Computed values

Task: estimate the HSE06 result for rubidium hexafluorotantalate (space group Fm-3m).
Answer: E_f -3.41 eV/atom

Task: estimate the r2SCAN result for Co2PtBe2 (space group I4/mmm) (remark: the magnetic order is undecided).
Answer: magnetic moment per atom 0.62 μB per atom